Calculated properties

trigonal In2GaAlN4 (P3m1), P3m1 order with 10% unlike pairs by HSE06@PBE → theoretical E_gap 1.34 eV
tetragonal calcium chloride by GW (G₀W₀@LDA) → theoretical Eg^dir 8.178 eV [expt.: CaCl2 (Pnnm): band gap 10.5 eV (single crystal, XPS and quantum yield)]
MoSTe, sheet, +3% biaxial strain in its plane by DFT (LDA) → lowest zone-center optical phonon frequency (negative if imaginary) 161.8 cm-1
Ni4GeSi3 (Pm), +3% biaxial strain in the (001) plane by DFT-PBEsol → mean density of states in a window of roughly ±0.2 eV centred on EF 0.278 states/eV per atom
rhombohedral NaVO2 (R-3m), on the lattice of NaCrO2 by DFT-PBEsol → net magnetization 0.50 Bohr magnetons per atom
rhombohedral Al5P3N2 (R3m) by MACE-MPA-0 (machine-learned potential) → Hill shear modulus 41.08 GPa, VRH Young's modulus 109.1 GPa, C11 145.3 GPa, C12 69.12 GPa, C13 75.76 GPa, C33 245.0 GPa
monoclinic Ti2IrNiSi2 (P21/m), +0.75% uniaxial strain along [001] by DFT-PBE → cell volume per atom 14.0 Å³/atom
tetragonal CsCuVN2 (P-4m2) by SevenNet-0 (machine-learned potential) (remark: without LO-TO splitting) → maximum zone-center phonon frequency (no LO-TO splitting) 370 cm-1
tetragonal InPb4Te5 (I4/mmm), -2% uniaxial strain along [100] by DFT-PBEsol (remark: doubtful: the k-mesh, or the interpolation on it, may be too coarse) → mean density of states in a window of roughly ±0.2 eV centred on EF 0.161 states/eV per atom
trigonal In3NPAs (P3m1), -0.75% uniaxial strain along [0001] by DFT-PBE → cell volume per atom 23.6 Å³/atom
FeTaO4 (F222) by PET-OMat-S (machine-learned potential) → Debye temperature from elastic constants 393.4 K
2H-silicon carbide, -1.2% biaxial strain in the (10-10) plane by PET-MAD-S 1.6 (machine-learned potential) → lowest zone-center optical phonon frequency (negative if imaginary) 260.8 cm-1